Simulation summary

| formula | space group | system | method | result |
|---|---|---|---|---|
| TaRh2Al | Fm-3m, cubic | - | DFT (PBEsol) | D(E) averaged from about 0.2 eV below to about 0.2 eV above E_F 1.060 states/eV per atom; ⟨v_F⟩ 2.516 10⁵ m/s |
| WTiS2Se2 | R3m | on the lattice of WSnS2Se2 | rVV10 | D(E) averaged from about 0.2 eV below to about 0.2 eV above E_F 0.454 states/eV per atom |
| CaGa3Al4 | P4/mmm, tetragonal | on the lattice of SrGa3Al4 | HSE12 | D(E) averaged from about 0.2 eV below to about 0.2 eV above E_F 0.210 states/eV per atom |
| nickel monogermanide (NiGe) | P4/nmm, tetragonal | -4.5% biaxial strain in the (110) plane | rVV10 | D(E) averaged from about 0.2 eV below to about 0.2 eV above E_F 0.394 states/eV per atom; ⟨v_F⟩ 4.883 10⁵ m/s; elastic strain energy 60.52 meV per atom; mean in-plane stress (negative in compression) -17.68 GPa |
| Al2ZrTi | P4mm, tetragonal | - | rev-vdW-DF2 | D(E) averaged from about 0.2 eV below to about 0.2 eV above E_F 0.857 states/eV per atom; ⟨v_F⟩ 3.045 10⁵ m/s |
| NiCu3Mg2 | P-3m1, trigonal | - | DFT (PBEsol) | D(E) averaged from about 0.2 eV below to about 0.2 eV above E_F 0.530 states/eV per atom; Voigt–Reuss–Hill shear modulus 32.57 GPa; E_Hill 87.87 GPa; elastic stiffness coefficient c11 156.0 GPa; elastic stiffness coefficient c12 65.29 GPa; elastic stiffness coefficient c13 54.94 GPa |
| Ta3MoW4 | Cmmm, orthorhombic | - | hybrid DFT (HSE06) | D(E) averaged from about 0.2 eV below to about 0.2 eV above E_F 0.430 states/eV per atom |
| WTlOBr4 | C2/m, monoclinic | +0.8% biaxial strain in the (100) plane | hybrid DFT (HSE06) | D(E) averaged from about 0.2 eV below to about 0.2 eV above E_F 0.506 states/eV per atom |